monoclinic MnAsSe4 (C2/m)
functional: HSE06
computed band gap: 0.00 eV

orthorhombic Sr2Sb2S5 (Ima2)
functional: HSE06
computed band gap: 1.14 eV

triclinic Bi2Ag2S3Cl2 (P-1)
functional: r²SCAN
computed band gap: 1.99 eV

CrNb3Se6 (P1)
functional: HSE06
computed band gap: 0.41 eV

triclinic Ag2AsHSe4 (P1)
functional: HSE06
computed band gap: 1.39 eV

orthorhombic strontium manganese indium sulfide (Sr2MnInS5) (Cmc2_1)
functional: HSE06
computed band gap: 0.51 eV

monoclinic potassium chromium sulfide (K2CrS3) (C2/c)
functional: HSE06
computed band gap: 1.17 eV

monoclinic ReTl2I2Br4 (C2/m)
functional: r2SCAN+rVV10
computed band gap: 1.44 eV

FrBCl4 (Pmn21)
functional: HSE06
computed band gap: 6.79 eV

monoclinic potassium manganese neptunium telluride (KMnNpTe3) (P2_1/m)
functional: HSE06
computed band gap: 1.73 eV

monoclinic CsC3N3Se3 (C2/c)
functional: HSE06
computed band gap: 2.34 eV

orthorhombic cesium lithium neptunium sulfide (CsLiNpS3) (Cmcm)
functional: HSE06
computed band gap: 2.63 eV